Computed values

HfO₂(1̄11) (monoclinic, hydroxylated, 2.3 terminal OH nm⁻² + 2.3 bridging OH nm⁻²), surface O atom (bonded to 3 Hf, and to Hf of the adsorbate; 1.4 Å below the adsorbate-free surface's top heavy atom) beside the adsorbed product of the step O-H* + HfBr4 → O-HfBr3* + HBr, 0.76 nm⁻² coverage
functional: r2SCAN+rVV10
remark: the product may have lower forms
min. O-Hf bond distance: 2.15 angstrom
length of the longest oxygen–hafnium bond: 2.26 angstrom
oxygen–hafnium bond distance to the adsorbate: 2.21 angstrom